Computed values

crystal  symmetry  case  theory  remark  quadrupole coupling eQVzz/h of ²⁷Al [MHz]  net spin on the atom (in its Voronoi cell) [electrons]
AlN  -  point defect W_Al, charge -1, spin 2, about Cs symmetry, nucleus: Al with 4 N at 1.85 to 1.91 Å, 2.92 Å from the atom with the most spin, mean of 2 alike  r2SCAN on HSE06 geometries  sensitive to the k-mesh  -3.78  0.103
alpha-Al2O3  R-3c  (La_Al–La_Al) defect complex, charge -1, spin 1/2, about C1 symmetry, nucleus: Al with 6 O at 1.80 to 2.06 Å, 3.39 Å from the atom with the most spin  DD-PBE0 on HSE06 geometries  -  -11.7  0.006